First-principles data

formula, symmetry, case, theory, remark, result
bare AlN(10-10) surface, -, "recoil ejection of N from the surface, one trajectory with 11.28 eV imparted along the outward normal to the topmost atom, N, held to the surface by 3 N-Al bonds, 0.93 nm² surface cell at 0 K", r²SCAN molecular dynamics, -, "maximum attractive force on the departing N atom 6.37 eV/Å; vertical distance risen by N at the point of strongest force 1.16 angstrom; θ_exit (from the surface normal, as the N comes clear) 40 degrees; tangential kinetic energy of the nitrogen atom as it breaks free of the surface 0.63 eV; E_kin of the slab at the instant the ejected N clears the surface 0.42 eV; greatest atomic displacement in the substrate at the instant the recoiling N escapes 0.71 angstrom"
3C-SiC, F-43m, Gd on Si's site, DD-RSH-CAM, this charge state isn't settled, "Gd–C nearest-neighbour bond length for charge -1 2.23 angstrom; Gd off-site displacement, q = -1 0.01 angstrom"
CoAl, "Pm-3m, cubic", "isolated 0.42 nm thick (100) slab, 3 atomic layers thick, Al-terminated top and bottom, current in the [010] direction at 300 K", r²SCAN on rescaled PBEsol geometries, not checked against measurements, ballistic electrical conductance per unit width with a rigid -0.2 eV shift of the Fermi level 5.21 G₀/nm; ballistic electrical conductance per unit width with a rigid -0.1 eV shift of the Fermi level 5.30 G₀/nm; ballistic electrical conductance per unit width with a rigid +0.1 eV shift of the Fermi level 5.45 G₀/nm; ballistic electrical conductance per unit width with a rigid +0.2 eV shift of the Fermi level 5.86 G₀/nm
SiBr3CH3 on Si-terminated C54-TiSi2(111), -, -, RPBE//rev-vdW-DF2, the same calculation in rev-vdW-DF2 missed its lab check, "adsorbate binding energy (negative = attractive) 0.26 eV; E_f (vs. CH4(g), SiH4(g), HBr(g), H2(g)) -1.60 eV"
gaseous CoBr, -, name: cobalt monobromide, PBE0-D3(BJ)//ωB97X-D3(BJ), not checked against measurements; a ground state's spin is unsure, adiabatic electron affinity 1.48 eV; first VDE of the corresponding monoanion 1.62 eV
Al3Nb, "I4/mmm, tetragonal", "complex of one Al atom on an Nb site and one Nb vacancy, tetragonal D0_22-ordered, space group I4/mmm (No. 139)", GGA-PBEsol, the same calculation in r2SCAN missed its lab check on diffusion in compounds, effective E_f of the defect in stoichiometric material at 300 °C 4.26 eV
Al(Me-amd)(CH3)2(ads) → Al(CH3)2(ads) + Me-amd(ads) on RhAl(110) (Al/Rh-terminated), -, "Me-amd: N,N'-dimethylacetamidinate", RPBE//rev-vdW-DF2, "only an estimate, as no saddle converged", transition-state energy relative to the gas-phase reactant 0.45 eV
adsorbate-free Si(001)-(2x1), -, "band of the symmetric Si-H stretch of SiH3 bonded to Si (one mode per cell) at the reacting site after the step SiH4(g) → SiH3* + H* (at the two atoms of one dimer (bare Si and bare Si)), 2.4 nm² per periodic cell", r²SCAN+rVV10, "not checked against measurements; this method's intensities are noisy on Si and Ge, and weak ones by twofold or more; the product may have lower forms", IIR per cell (E ⊥ surface) 13 km/mol